Pb₂MnWO₆ (lead manganese tungstate) (space group #225) was studied in LAK, where its magnetic moment equals 0.50 μ_B/atom.
Within SOGGA11, Co₃Ge (space group #63) (spins ferromagnetic) is found to have a magnetic moment of 0.76 μ_B/atom.